At the SevenNet-0 (machine-learned potential) level, Si4GeSn3 [Cmm2] shows a lowest zone-center optical phonon frequency (negative if imaginary) of 58.32 1/cm.
At the rev-vdW-DF2 level, Li4AuNI2 [Immm] shows a lowest zone-center optical phonon frequency (negative if imaginary) of -116.6 1/cm.